| Formula | Symmetry | Case | Theory | Remark | Result |
|---|---|---|---|---|---|
| Mo | Im-3m | randomly placed interstitial B atoms, 12.0 per 100 lattice sites | PBEsol | - | typical nearest-neighbor distance d(B–B) 3.13 Å; typical nearest-neighbor distance from B to Mo 2.03 Å; typical nearest-neighbor distance d(Mo–Mo) 2.60 Å |
| NiSi | Pnma | randomly placed B atoms on Si sites, 6.2 per 100 lattice sites, or 12% of the Si sites | PBEsol | a cell changed shape, which a film might not allow | typical nearest-neighbor distance d(B–B) 3.16 Å; typical nearest-neighbor distance from B to Si 2.45 Å; typical nearest-neighbor distance from B to Ni 2.08 Å; typical nearest-neighbor distance d(Si–Si) 2.59 Å; typical nearest-neighbor distance from Si to Ni 2.26 Å; typical nearest-neighbor distance d(Ni–Ni) 2.56 Å |